DFT results

We ran PBEsol on the (001) surface plane of cubic MoSi [P213] (9.7 Å film) and found that its N(E) within ~0.2 eV of E_F is 0.719 states/eV per atom. When a neutral Zr-on-Se antisite in ZrTaSe2Te2 [P2/m] (24-atom cell) is calculated with PBEsol, the N(E) within ~0.4 eV of E_F is 0.531 states/eV per atom.